HfNiPd2 (P63/mmc, hexagonal) / r²SCAN / G-modulus: 86 GPa / elastic modulus: 224 GPa